Crystal, Space group, System, Method, Result
Ga2In, I4/mmm, +3% [100] uniaxial strain, DFT-r2SCAN, lattice constant c 12.39 Å; density 6.752 g/cm³; mean distance to the nearest neighbour 2.946 Å; shortest distance from In to its first shell of neighbours 3.120 Å; longest distance from In to its first shell of neighbours 3.235 Å
CuCo3Nb2, R-3m, under biaxial strain of -2% in the (10-10) plane, DFT-r2SCAN, lattice constant c 11.23 Å; density 9.538 g/cm³; mean distance to the nearest neighbour 2.447 Å; shortest distance from Nb to its first shell of neighbours 2.690 Å; longest distance from Nb to its first shell of neighbours 2.929 Å; strain normal to the (10-10) plane 1.647 %